Simulation summary

Within r²SCAN+rVV10, the band of the skeletal bend at C bonded to three C and Ru (2 modes per cell) at the reacting site before the step O-Ru(EtCp)* + N2H4 → O-Ru(NHNH2)* + EtCpH (earlier: Ru(EtCp)(dmpd) binds at O-H and loses dmpd as Hdmpd; dmpd = 2,4-dimethylpentadienyl) on α-cristobalite SiO2(101) with a single-silanol density of 4.9 nm⁻² (1.6 nm² cell) (remark: such values missed their lab check in r2SCAN+rVV10) is found to have a lowest harmonic frequency in the band of 600 1/cm and a position of the band's highest-lying mode in the harmonic approximation of 630 1/cm.